DFT results

| Compound | Space group | System | Theory | Remark | Surface energy γ [J/m^2] |
|---|---|---|---|---|---|
| Co2PdNi | P-6m2 | (11-20) surface, 6.4 Å film | HISS | doubtful: it includes the strain energy of another functional's geometry | 1.05 |
| (110) RuCuAl2 surface | No. 225 | 8.4 Å thick film | rev-vdW-DF2 | doubtful: it includes the strain energy of another functional's geometry | 1.59 |
| (010) EuIrSn2 surface | No. 63 | 5.5 Å thick film | CHGNet 0.3.0 (machine-learned potential) | - | 0.32 |
| (110) CsCl-type CsH surface | - | 13.1 Å thick film | PET-OMAD-S (machine-learned potential) | - | 0.17 |
| (001) CrAsSe surface | No. 198 | 6.0 Å thick film | r²SCAN | - | 0.72 |
| (010) AgCoF4 surface | No. 65 | 3.6 Å thick film | PBEsol+U | not the ground state | 0.27 |
| (100) YMn2B2 surface | No. 139 | 3.4 Å thick film | PET-OMat-S (machine-learned potential) | - | 2.00 |
| Ru4CoAl5 | P4/mmm | (110) surface, 6.3 Å film | r²SCAN | - | 2.37 |
| (110) Cs2Zn2STe2 surface | No. 12 | 8.2 Å thick film | r²SCAN+rVV10+SOC | doubtful: it includes the strain energy of another functional's geometry | 0.30 |
| (001) Ti3Cu2O surface | No. 213 | 10.0 Å thick film | vdW-DF-cx | doubtful: it includes the strain energy of another functional's geometry | 2.60 |
| ThCd2 | P6/mmm | (10-11) surface, 10.6 Å film | PET-OMat-S (machine-learned potential) | - | 0.82 |
| (10-10) UPdSn surface | No. 194 | 17.0 Å thick film | GGA-PBEsol | - | 1.39 |
| (101) LaZnPO surface | No. 129 | 10.9 Å thick film | r²SCAN+D3(BJ) | doubtful: it includes the strain energy of another functional's geometry | 1.10 |
| (101) Rb2PdI6 surface | No. 87 | 19.0 Å thick film | BLYP | doubtful: it includes the strain energy of another functional's geometry | 0.01 |
| (11-20) SnC surface | No. 166 | 3.5 Å thick film | GGA-PBEsol | - | 0.67 |
| MgCd4Se2Te3 | R3m | (11-20) surface, 8.9 Å film | r²SCAN | - | 0.29 |
| ZnWN2 | P63/mmc | (11-20) surface, 7.2 Å film | HSE | - | 2.81 |
| (110) TiNbWAl surface | No. 99 | 4.6 Å thick film | GGA-PBEsol | - | 2.41 |
| (010) NbCoP surface | No. 62 | 5.4 Å thick film | PET-MAD-S 1.6 (machine-learned potential) | - | 2.65 |
| Au4Cu2Zn3 | C2/m | (001) surface, 5.9 Å film | GGA-PBEsol | - | 1.03 |
| SrCaZn2Si2 | P-3m1 | (11-20) surface, 10.5 Å film | DFT-LDA | doubtful: it includes the strain energy of another functional's geometry | 1.20 |
| MgZr2In | I4/mmm | (100) surface, 10.9 Å film | r²SCAN | - | 1.47 |
| (010) Cu2GeS3 surface | No. 43 | 5.6 Å thick film | PET-OMAD-S (machine-learned potential) | - | 0.42 |
| (001) CoSeS surface | No. 198 | 11.1 Å thick film | GGA-PBEsol | - | 0.56 |